DFT results

[r2SCAN] HgZn2O3 in Fdd2 (remark: doubtful: the gap is so narrow that the bands may be crossed or inverted): calculated smallest direct gap = 0.031 eV
[MS0] (100)-oriented InAl2As3 surface in Pmn2_1, 4.1 Å thick: calculated smallest direct gap = 2.219 eV
[HSE12] Li3AlGa2O6 in Cm: calculated smallest direct gap = 3.316 eV
[HSE06+D3] ordered TlOCl0.5Br0.5 in Pmm2, free-standing 2D crystal, 2-layer: calculated smallest direct gap = 1.840 eV